DFT results

Formula & Symmetry & Case & Theory & Remark & Result \\
\hline
VPd2Au & P4/mmm & -0.75% uniaxial strain along [100] & HSE06 & - & D(E) averaged from about 0.2 eV below to about 0.2 eV above E$_{F}$ 0.696 states/eV per atom; avg. Fermi velocity v$_{F}$ 4.734 10⁵ m/s; E(ε) − E(0) 0.387 meV atom⁻¹; uniaxial normal stress (compression negative) -0.263 GPa \\
Sr$_{2}$Cd$_{3}$O$_{5}$ & Immm, No. 71 & - & PBEsol & - & lowest q = 0 optical phonon frequency ν$_{opt}$ (minus sign if imaginary) -155.1 cm^-1 \\
PdPt$_{5}$Cu$_{2}$ & I4/mmm, No. 139 & - & PET-OMat-S (machine-learned potential) & - & V/N 14.7 Å^3/atom \\
Pd$_{3}$CuGa$_{2}$ & P4/mmm, No. 123 & - & PBEsol & without LO-TO splitting & maximum zone-center phonon frequency (no LO-TO splitting) 206 cm^-1 \\
VMoP$_{2}$ & Pmc2$_{1}$, No. 26 & superlattice with 2/2 periodicity & PBEsol & - & formation energy per atom -0.86 eV atom⁻¹ \\
ordered TlGaS$_{0.5}$Te$_{1.5}$ & P3m1, No. 156 & - & r2SCAN+D3(BJ) & - & formation energy per atom -0.29 eV atom⁻¹ \\
YIrP$_{2}$ & I$\bar{4}$m2, No. 119 & - & TM & - & D(E) averaged from about 0.2 eV below to about 0.2 eV above E$_{F}$ 0.436 states/eV per atom; avg. Fermi velocity v$_{F}$ 4.703 10⁵ m/s \\
RbKAuAs & P2$_{1}$/m, No. 11 & - & optB88-vdW & - & bulk modulus 22 GPa \\